* SrNiPtGa2 (P4/nmm): DFT-r2SCAN mean atomic volume 18.8 A^3/atom